AlN in No. 216, tensile loading in the [111] direction, uniaxial stress state
functional: DFT (r2SCAN)
transverse strain (along [1-10], at 1% tensile strain): -0.1 %
transverse strain (along [1-10], at 2.5% tensile strain): -0.3 %
transverse strain (along [1-10], at 5% tensile strain): -0.6 %
transverse strain (along [1-10], at 7.5% tensile strain): -0.7 %
transverse strain (along [1-10], at 10% tensile strain): -0.9 %
transverse strain (along [1-10], at 12.5% tensile strain): -0.9 %

the reaction CH3OH* → CH3O* + H* on Ru(10-15) precovered with 1.2 dmpd per nm², 1.69 nm² cell, dmpd: 2,4-dimethylpentadienyl
functional: harmonic transition-state theory on rev-vdW-DF2
remark: this method missed its lab check on clean surfaces' barriers
log10 of the forward rate constant in s⁻¹ (200 °C): 10.3
log10 of the forward rate constant in s⁻¹ (300 °C): 10.8
log10 of the forward rate constant in s⁻¹ (400 °C): 11.1
log10 of the backward rate constant in s⁻¹ (300 °C, per site at unit coverages): 3.4

initially bare InP(110), after adsorbing 6.1 HCl per nm², 1.47 nm² cell
functional: r2SCAN+rVV10
remark: a rebuilt layer, which a real surface needn't reach; from a provisional projection
mean ICOHP of the intact back bonds to P before the modification (lifted surface In bonded to 3 Cl of the added atoms): -5.07 eV
mean ICOHP of the intact back bonds to P after the modification (lifted surface In bonded to 3 Cl of the added atoms): -4.08 eV

corundum (Al2O3), Zn(Al)-N(O) pair, charge +1, spin 1/2, about C1 symmetry, nucleus: O with 3 Al at 1.83 to 1.94 Å and 1 Zn at 2.01 Å, 2.99 Å from the atom with the most spin
functional: hybrid DFT (HSE06)
remark: this charge is never the stable one
net p spin on the atom (in its PAW sphere): 0.022 electrons

amorphous As2Se3, reaction Se-Se + HF → Se-F + H-Se of one molecule with one Se-Se bond, at one 2.35 Å bond picked for a low transition state, for a low product and as typical, with the attacked Se bonded to 1 Se and 1 As, and the leaving Se to 1 Se and 1 As at an angle of 101° to the bond, at the transition state
functional: r2SCAN+rVV10
remark: a learned potential made the glass; other bonds change too; the highest of 2 saddles; the attacked bond doesn't fully break
Bader charge of the attacked Se: 0.04 e
Bader charge of the leaving Se: 0.05 e
Bader charge of the molecule's F: -0.73 e
Bader charge of the transferred H: -0.02 e

an extra Zr atom in amorphous Ti47N33O20, relaxed from the largest voids, mean over sites
functional: DFT (r2SCAN)
remark: not checked against measurements; a learned potential made the glass
solution energy (against bulk Zr): -1.04 eV

wurtzite GaN, Ca(Ga)-B(Ga) pair, total magnetization (μB): 1 for q = 0, 0 for q = -1
functional: DD-r2SCAN
remark: such values missed their lab check
vertical emission energy if radiative (electron capture at charge 0): 1.55 eV
vertical photoionization energy (electron release from charge -1): 3.06 eV
vertical emission energy if radiative (hole capture at charge -1): 0.63 eV
vertical photoionization energy (hole release from charge 0): 2.14 eV

amorphous Ga2O3, Ga atom (with a share of the trapped electrons; neighbours O at 1.88 and 1.99 Å; H at 1.58 Å; nearest metal Ga at 2.40 Å; 1.0 Å from the defect) at an O vacancy with one H 2.3 Å away (charge -1; as H on metal; the missing O was bonded to 3 Ga; the metals nearest to the vacant site are Ga at 1.0 Å, Ga at 1.7 Å, Ga at 3.0 Å, Ga at 3.5 Å and Ga at 3.6 Å)
functional: HSE06 ΔSCF on r2SCAN geometries
remark: not checked against measurements; a learned potential made the glass; metals trap two of the electrons; includes a lasting rearrangement of the glass; without the cell's charged background, about 0.2 eV higher per unit of positive charge
core-level Ga 2p binding-energy shift (relative to its element's mean in the defect-free film): -0.38 eV

near-interface Si dangling bond backed by three O, SiO2 on Si0.5Ge0.5(001) strained to Si, 3.6 Å into the amorphous SiO2 from interface 2, total charge 0, reaction: Si-H + H′2 → Si-H′ + HH′
functional: r2SCAN+rVV10 + transition-state theory with a kT/h prefactor
remark: one path at one site in one model; an end point may not be fully relaxed; the path dips below its end; the same calculation in HSE06 missed its lab check
log10 of the zero-point-corrected reverse rate per second (at 125 °C): -19.7
log10 of the zero-point-corrected reverse rate per second (at 400 °C): -6.2

the reaction SiI* → I* + Si* on Si-terminated Mo5Si3(110)
functional: harmonic transition-state theory on RPBE//rev-vdW-DF2
remark: an earlier saddle may be higher
log10 of the forward rate constant in s⁻¹ (200 °C): 9.0
log10 of the forward rate constant in s⁻¹ (300 °C): 9.7
log10 of the forward rate constant in s⁻¹ (400 °C): 10.1
log10 of the backward rate constant in s⁻¹ (300 °C, per site at unit coverages): 7.6

low-cristobalite SiO2 (101) facet terminated by single silanols at 4.9/nm², C atom (in a molecule with no bond to the surface; bonded to 3 H and N; one of 8 alike) of intact adsorbed Zr(NMe2)4, adsorbate coverage of 0.61 per nm²
functional: r2SCAN on r2SCAN+rVV10 geometries
remark: at best metastable, as a reacted form is lower
Bader charge of C (ground state): 0.39 e
Bader charge of C (with the core hole, counting its charge): -0.75 e
adsorbate's gain of Bader electrons with the core hole (which overstates the charge transfer): 0.05
range of the initial-state C 1s shifts over the like atoms (highest less lowest): 0.52 eV

one C atom on isolated single-layer h-BN with a tetravacancy of one N and its three neighbours, functionalized with 6 H atoms, one on each rim atom, atom at the site where it lands
functional: HSE06-D3(BJ) on r2SCAN+rVV10 geometries
remark: bonds of the sheet break open
theoretical gap between the filled and empty levels at Γ (in a periodic sheet of 74 atoms): 3.21 eV